DFT results

r2SCAN+rVV10 predicts that the reaction Al-O + H2O → Al-OH + H-O of one molecule with one Al-O bond in amorphous-phase HfAl₂O₅ (at one 1.71 Å bond picked for a low transition state, with the attacked Al bonded to 4 O, and the leaving O to 2 Al and 1 Hf at angles of 123° and 128° to the bond, with the molecule beside it, before it reacts) (remark: a learned potential made the glass; other bonds change too) has a Bader atomic charge Q of the attacked aluminum centre of 2.49 e, a partial charge (Bader) on the leaving O of -1.58 e, a Bader charge on the O atom of the molecule of -1.43 e and a QTAIM charge of the transferred H atom of 0.66 e.
r2SCAN+rVV10 gives the reaction Al-N + HCl → Al-Cl + H-N of one molecule with one Al-N bond in amorphous AlN (at one 1.9 Å bond picked as typical, with the attacked Al bonded to 4 N, and the leaving N to 4 Al at angles of 112°, 116° and 121° to the bond, before the molecule comes) (remark: a learned potential made the glass) a Bader atomic charge Q of the attacked aluminum centre of 2.41 e and a partial charge (Bader) on the leaving N of -2.40 e.
r2SCAN+rVV10 predicts that the reaction Al-O + HF → Al-F + H-O of one molecule with one Al-O bond in amorphous-phase Zr₂Al₂O₇ (at one 1.85 Å bond picked as typical, with the attacked Al bonded to 6 O, and the leaving O to 2 Al and 1 Zr at angles of 111° and 114° to the bond, in the product) (remark: a learned potential made the glass; other bonds change too; the molecule falls apart with no barrier; the attacked bond doesn't fully break) has a Bader atomic charge Q of the attacked aluminum centre of 2.52 e, a partial charge (Bader) on the leaving O of -1.50 e, a Bader charge on the F atom of the molecule of -0.86 e and a QTAIM charge of the transferred H atom of 0.64 e.
r2SCAN+rVV10 predicts that the reaction Al-O + NH3 → Al-NH2 + H-O of one molecule with one Al-O bond in amorphous-phase Al₂O₃ (single representative site, originally r(Al–O) = 1.82 Å, 5 O on the target Al, 3 Al on the leaving O, angles to the bond 118°/132°, molecule alongside prior to reaction) (remark: a learned potential made the glass; other bonds change too) has a Bader atomic charge Q of the attacked aluminum centre of 2.48 e, a partial charge (Bader) on the leaving O of -1.63 e, a Bader charge on the N atom of the molecule of -1.46 e and a QTAIM charge of the transferred H atom of 0.50 e.
r2SCAN+rVV10 gives the reaction Al-O + H2O → Al-OH + H-O of one molecule with one Al-O bond in amorphous-phase Al₂SiO₅ (at one 1.87 Å bond picked as typical, with the attacked Al bonded to 5 O, and the leaving O to 4 Al at angles of 84°, 123° and 138° to the bond, in the product) (remark: a learned potential made the glass; other bonds change too) a Bader atomic charge Q of the attacked aluminum centre of 2.51 e, a partial charge (Bader) on the leaving O of -1.49 e, a Bader charge on the O atom of the molecule of -1.50 e and a QTAIM charge of the transferred H atom of 0.62 e.
r2SCAN+rVV10 gives the reaction Al-O + H2O → Al-OH + H-O of one molecule with one Al-O bond in amorphous Al3O3N (at one 1.79 Å bond picked as typical, with the attacked Al bonded to 2 O and 2 N, and the leaving O to 3 Al at angles of 89° and 131° to the bond, in the product) (remark: a learned potential made the glass; other bonds change too; the attacked bond doesn't fully break) a Bader atomic charge Q of the attacked aluminum centre of 2.49 e, a partial charge (Bader) on the leaving O of -1.51 e, a Bader charge on the O atom of the molecule of -1.51 e and a QTAIM charge of the transferred H atom of 0.63 e.